First-principles data

Compound & System & Method & d_As-Si (new bond, final state) [Å] & d_H-Si (new bond, final state) [Å] \\
\hline
adatom-reconstructed clean Si(111)-2×2 & reaction AsH3(g) → AsH2* + H* (dissociative adsorption; AsH2 goes to the Si adatom and H to the Si rest atom) at an adatom and the nearest rest atom (bare Si and bare Si), 1.54 nm² supercell & r2SCAN+rVV10 & 2.39 & 1.49 \\